two-layer PtSe₂ with antiparallel alignment and atomic planes ordered AbC AcB from bottom to top, under 4 GPa of vertical compressive stress, atomic planes lettered upward, capitals mark anions; LDA (remark: not checked against measurements); interlayer spacing between the facing atomic planes: 2.384 Å; electrostatic potential step (vacuum above minus below): 138.7 mV; interlayer shear mode of rigid layers: 27.7 cm-1; interlayer breathing mode of rigid layers: 49.2 cm-1; mean electrostatic potential at the upper layer's atoms minus the lower's: 122.0 mV
Ru (0001), bare, reaction [C4H10O3P]H* + RuCp2 → [C4H10O3P]Ru(C5H5)* + CpH (RuCp2 = bis(cyclopentadienyl)ruthenium) at a full inhibitor layer of butylphosphonic acid (bound by BuPO3H2 → PC4H10O3* + ½ H2; 5.7 per nm²), less one molecule per cell,, at a gas pressure of 10 Pa, in a 1.57 nm² simulation cell; transition-state theory on rev-vdW-DF2//r²SCAN+rVV10 (remark: not checked against measurements; from a constrained structure, not a true saddle; the reference layer relaxed to a lower form; with estimated vibrations); log10 of the rate constant of the reaction from the adsorbed state in s⁻¹ (250 °C): -19.9
beta-Si₃N₄ [P6₃/m], Mg replacing Si (MgSi), charge -1, spin 1/2, about Cs symmetry, nucleus: N with 3 Si at 1.72 to 1.74 Å, 2.76 Å from the atom with the most spin, mean of 2 alike; HSE06; principal ¹⁴N hyperfine value (smallest in size): -0.46 MHz; principal ¹⁴N hyperfine value (middle in size): -0.47 MHz; principal ¹⁴N hyperfine value (largest in size): 3.41 MHz; core-polarization part of the isotropic ¹⁴N hyperfine coupling: -1.09 MHz
sinoite (Si₂N₂O), N-H pair (N(O)–Hᵢ), charge -1, spin 1/2, about Cs symmetry, nucleus: O with 2 Si at 1.62 Å, 3.44 Å from the atom with the most spin; HSE06 (remark: this charge is never the stable one); principal ¹⁷O hyperfine value (smallest in size): -24.1 MHz; principal ¹⁷O hyperfine value (middle in size): -24.3 MHz; principal ¹⁷O hyperfine value (largest in size): -36.0 MHz; core-polarization part of the isotropic ¹⁷O hyperfine coupling: 2.62 MHz
bare (0001)-oriented cobalt surface, ordered monolayer of the thiol C8H18S (R-SH → RS* + ½ H2, R = octyl); BEEF-vdW on rev-vdW-DF2 geometries (remark: this kind of calculation missed its lab check); packing density with the lowest energy per molecule (out of 3.81, 4.76 and 5.44): 3.81 molecules/nm²
a 5-layer stack of WSe2 in AbA BcB CbC BcB CaC stacking, sites lettered from the bottom, anions in capitals; r²SCAN+rVV10 (remark: not checked against measurements); mean electrostatic potential at layer 5's atoms minus layer 4's (from the bottom): -53.6 mV; electron transfer upward from layer 4 to layer 5: 1.48 ×10¹² cm⁻²
second intermediate in the aqueous cleavage of the Sn-O bond of Sn(OH)3-OSn(OH)3 (a cluster model of SnO2) by H2O2 (keeping its O-O bond), 3 further explicit waters, etchant at 1 mol/L, a path on which the metal first binds the new group; at this point: with the bond whole and a new group other than water on the metal; B3LYP-D4/C-PCM; Sn-O distance (bond to the leaving group): 2.121 Å
gaseous RhCp(PMe3), name: (cyclopentadienyl)(trimethylphosphine)rhodium; ωB97M-V//ωB97X-D3(BJ) (remark: the singlet is spin-contaminated, so the true gap may differ much; a ground state's spin is unsure); electronic energy of the singlet relative to the triplet: 0.10 eV
one Si atom on free-standing graphene with a divacancy; rev-vdW-DF2 on r²SCAN+rVV10 geometries (remark: r2SCAN+rVV10 missed the one such barrier measured; only between two bound sites, not for getting free; partly strain, at r2SCAN+rVV10's lattice constant); barrier to pass through the sheet from its deepest site: 5.01 eV
the gas-phase dissociation SiCl(OEt) → SiCl + OEt; B2GP-PLYP-D3(BJ)//ωB97X-D3(BJ) (remark: not checked against measurements; a structure keeps a stray imaginary mode); bond dissociation energy at 0 K: 4.81 eV
polar orthorhombic (Pca21) HfO₂ with Ce on 6.25% of the cation sites, 0% biaxial strain relative to the polar phase's (001) plane, lowest-energy orientation for this phase, one Hf₃₀Ce₂O₆₄ SQS cell; r²SCAN+rVV10 (remark: not checked against measurements); calculated band gap (counting any defect levels): 2.4 eV
bilayer of GaSe-type In2SSe (S-In-In-Se from the bottom) on InSe in AbbA BccB stacking, stacking order: bottom → top, anions: uppercase, in-plane lattices: strained to match; r²SCAN+rVV10 (remark: not checked against measurements); interlayer spacing between the facing atomic planes: 3.052 Å; electrostatic potential step (vacuum above minus below): 142.0 mV; interlayer shear mode of rigid layers: 13.8 cm-1; interlayer breathing mode of rigid layers: 23.7 cm-1; electron transfer from the lower layer to the upper: 1.05 ×10¹² cm⁻²
a-InZnO (In:Zn = 1:2), In atom (neighbours O at 2.06, 2.08, 2.14, 2.22 and 2.25 Å; nearest metal Zn at 2.97 Å; 4.18 Å from the defect) at an O vacancy (charge +1; the missing O was bonded to 1 In and 2 Zn; nearest metals Zn at 1.9 Å, Zn at 1.9 Å, In at 2.1 Å, Zn at 3.3 Å and Zn at 3.4 Å); HSE06 on r²SCAN geometries (remark: a learned potential made the glass; this form is never the stable one in HSE06); net s spin on the atom (in its PAW sphere): 0.001 electrons; net p spin on the atom (in its PAW sphere): 0.000 electrons; net d spin on the atom (in its PAW sphere): 0.000 electrons
transition state for the gas-phase addition reaction MoOF₄ + SiH₂Cl₂ → Mo(SiH₂ClO)ClF₄, via the spin-singlet route; ωB97X-D3(BJ); magnitude of the imaginary frequency: 178 cm-1; total Hirshfeld charge on the first reactant's atoms: -0.01 e
perovskite SrTiO₃:In,F (1 In_Ti + 1 F_O per 4 f.u.), most stable configuration found, fully relaxed, P1 symmetry, pseudocubic a ≤ b ≤ c, clamped single-domain values at 0 K; r²SCAN+rVV10 with PBEsol's Born charges and ε∞ (remark: this method missed its lab check; a very soft mode makes the permittivity uncertain along one axis; the cell is polar, so this may be a frozen ferroelectric's response; omits the quantum motion that keeps real SrTiO3 non-polar); mean static permittivity: 67.0; static permittivity along a: 108; static permittivity along b: 50.5; static permittivity along c: 42.5
orthorhombic Pca2_1 Hf₀.₅Zr₀.₅O₂ with Al and Sc on 6.25% and 6.25% of the cation sites and compensating V_O on 3.12% of the O sites, zero external stress, one Hf₁₄Zr₁₄Al₂Sc₂O₆₂ SQS supercell, one domain, index 1 for the long axis and 3 for the polar axis, pointing along P relative to fluorite; r2SCAN (remark: not checked against measurements; a more distorted form of the stress-free polar phase is lower); elastic constant C11: 317 GPa; elastic constant C22: 376 GPa; elastic constant C33: 372 GPa; elastic constant C23: 124 GPa; elastic constant C13: 93 GPa; elastic constant C12: 125 GPa
amorphous InGaZnO4, O atom (bonded to 2 Ga and 1 Zn; 3.53 Å from the defect) at interstitial H (charge +1; as a hydroxyl; nearest metals Ga at 2.5 Å, Zn at 2.5 Å, Zn at 2.5 Å, Zn at 2.6 Å and Ga at 3.0 Å); HSE06 on r²SCAN geometries (remark: such values missed their lab check; a learned potential made the glass); quadrupole coupling C_Q of ¹⁷O: 5.33 MHz
gas-phase proton-transfer reaction SiCl(CH₃)₃ + N₂H₄ → SiCl(CH₃)₂(NHNH₂) + CH₄; ωB97M-V//ωB97X-D3(BJ); Eckart tunneling factor at the highest transition state (100 °C): 3.5; Eckart tunneling factor at the highest transition state (200 °C): 2; Eckart tunneling factor at the highest transition state (300 °C): 1.6; Eckart tunneling factor at the highest transition state (400 °C): 1.4
Si(100)(2×1)-Br, one Br atop each dimer atom, etch step (*Si)2(*SiBr)SiBr + Br2(g) → (*Si)(*SiBr)SiBr2 + *SiBr (Br2 breaking the Si-Si back bond), surface area of 1.18 nm² per cell; transition-state theory on RPBE//r²SCAN+rVV10 (remark: r2SCAN+rVV10 missed its lab check on barriers; a lower path may exist); log10 of the rate of crossing the barrier in s⁻¹ (from the gas at 1 Torr, per free site, 25 °C): -52.7; log10 of the rate of crossing the barrier in s⁻¹ (from the gas at 1 Torr, per free site, 250 °C): -29.2; log10 of the rate of crossing the barrier in s⁻¹ (from the gas at 1 Torr, per free site, 600 °C): -16.5
fluorine–cesium neutral-atom pair in isolation, collision treated classically, repulsive wall only, lowest state found, as a function of relative translational energy; scalar-relativistic r²SCAN (remark: not checked against measurements); momentum-transfer cross section (at 100 eV): 3.28 Å²; momentum-transfer cross section (at 300 eV): 2.04 Å²; momentum-transfer cross section (at 1000 eV): 1.00 Å²; momentum-transfer cross section (at 3000 eV): 0.463 Å²
wurtzite-type Al₀.₇₅Sc₀.₂₅N containing Ge at 12.5% of cation sites and charge-balancing cation vacancies at 4.17% of cation sites, fully relaxed, single Al₂₈Sc₁₂Ge₆N₄₈ SQS; r²SCAN+rVV10; mean Born effective charge of N (perpendicular to c): -2.69 e; mean Born effective charge of N (along c): -2.84 e
Al in place of N in a stack of (001) monoclinic HfO₂ between (111) TiN electrodes, at interface 1 in the electrode's terminating plane, bound to 6 Ti, defect density 6.3×10¹³ per cm²; PBEsol (remark: one site in one model; the defect moves or rebonds away from this site; the oxide holds a little charge at the Fermi level; only its sign was checked against measurements); shift of the electron barrier (positive if the effective work function rises): 0.04 eV
W₂CoB₂ [Immm], (001)-oriented single crystal, current in the (001) plane at 90° to [100], completely diffuse boundary scattering at the surfaces; r²SCAN + a Boltzmann size-effect model (remark: not checked against measurements; its bulk resistivity comes from a calculation that missed its lab check); thin-film resistivity at 295 K (5 nm thick): 18.8 μΩ cm; thin-film resistivity at 295 K (10 nm thick): 16.2 μΩ cm; thin-film resistivity at 295 K (20 nm thick): 14.8 μΩ cm
Si₂Ge≡Ge• centre near the SiO₂/relaxed Si₀.₇₅Ge₀.₂₅(001) interface, depth in Si₀.₇₅Ge₀.₂₅ = 1.4 Å, relative to interface 1; TASK (remark: one site in one model; shallow levels aren't counted); stable charge with the Fermi level at the VBM of Si0.75Ge0.25: 0.00 e; stable charge with the Fermi level at the CBM of Si0.75Ge0.25: -1 e